LDA run on cubic Al₄Sc₃Y in Im3̄m (remark: doubtful: it includes the strain energy of another functional's geometry) finished: ΔE_mix vs. Pm3̄m YAl and Pm3̄m ScAl = 30.78 meV per atom